First-principles data

compound; space group; theory; magnetization M [μB/atom]
Ba2ZrIrO6; Fm-3m; r²SCAN; 0.10
C24H24CuN6O14S2; P-1; r²SCAN+rVV10; 0.01
Sr2CaNi9; R-3m; r²SCAN; 0.27
Y2Mn4Co3C3; C2/c; r²SCAN; 0.00
NiOBr; P4/nmm; r²SCAN+U+rVV10; 0.00
KVSbI6; P312; r²SCAN+U+rVV10; 0.00
Ag2PtF8; C2/m; r²SCAN; 0.00
Hf2MnGa3; P6_3/mmc; r²SCAN; 0.00
CuCdZnF6; P-31c; r²SCAN; 0.00
C16H16CuN4O8; P-1; r²SCAN+rVV10; 0.02
LaFeC2; Cc; r²SCAN; 0.00
CaCoGa3; C2/m; r²SCAN; 0.17